{"compound": "SiC", "space_group": "P3m1", "system": "+1.5% biaxial strain in the (0001) plane, other dimensions held", "method": "PET-OMat-S (machine-learned potential)", "energy difference ΔE with respect to the unstrained lattice [meV atom⁻¹]": 8.231, "avg. in-plane stress (+ = tension) [GPa]": 8.085}
{"compound": "AlGa3In2P6", "space_group": "No. 8", "system": "+1.5% [010] uniaxial strain", "method": "GFN1-xTB (tight binding)", "energy difference ΔE with respect to the unstrained lattice [meV atom⁻¹]": 1.533, "axial stress under uniaxial loading (tensile positive) [GPa]": 1.399}
{"compound": "Sn2SSe", "space_group": "Amm2", "system": "-1% biaxial strain in the (001) plane", "method": "rev-vdW-DF2", "energy difference ΔE with respect to the unstrained lattice [meV atom⁻¹]": 2.149, "avg. in-plane stress (+ = tension) [GPa]": -1.315}
{"compound": "ordered Sn1.5Ge0.5SiN4", "space_group": "No. 6", "system": "(010) biaxial strain, ε = -1.6%", "method": "SevenNet-0 (machine-learned potential)", "energy difference ΔE with respect to the unstrained lattice [meV atom⁻¹]": 6.716, "avg. in-plane stress (+ = tension) [GPa]": -4.764}
{"compound": "R8 Si", "system": "(0001) biaxial strain, ε = -2%", "method": "r2SCAN", "energy difference ΔE with respect to the unstrained lattice [meV atom⁻¹]": 10.02, "avg. in-plane stress (+ = tension) [GPa]": -4.490}
{"compound": "ordered Cd0.5Hg0.25Zn0.25S", "space_group": "No. 156", "system": "-2% [11-20] uniaxial strain", "method": "PBEsol", "energy difference ΔE with respect to the unstrained lattice [meV atom⁻¹]": 1.672, "axial stress under uniaxial loading (tensile positive) [GPa]": -1.064}
{"compound": "CdCaAsI", "space_group": "No. 25", "system": "+2% [001] uniaxial strain", "method": "PBE+D4", "energy difference ΔE with respect to the unstrained lattice [meV atom⁻¹]": 0.431, "axial stress under uniaxial loading (tensile positive) [GPa]": 0.193}
{"compound": "Cu3ScSe3", "space_group": "No. 148", "system": "(0001) biaxial strain, ε = +3%", "method": "PET-OMAD-S (machine-learned potential)", "energy difference ΔE with respect to the unstrained lattice [meV atom⁻¹]": 13.84, "avg. in-plane stress (+ = tension) [GPa]": 3.963}